Calculated properties

compound  space group  system  functional  result
zinc metasilicate ilmenite  -  -  PBEsol  static relative permittivity 13.2
lithium osmate  R-3c  +3% biaxial strain in the (0001) plane  r2SCAN  mean atomic volume 10.0 Å³/atom
YScGaN3  P3m1  -  WC  conduction-band effective mass 0.35 m₀
ordered Cd₀.₂₅Zn₀.₇₅Se  P-43m  +1.6% biaxial strain in the (001) plane  PBEsol  volumetric mass density 5.394 g/cm^3; avg. NN distance rNN 2.482 Å; shortest bond length from Cd to its first coordination sphere 2.613 Å; longest Cd–neighbour distance in the first coordination sphere 2.613 Å; relative change in the (001) interplanar spacing -2.049 %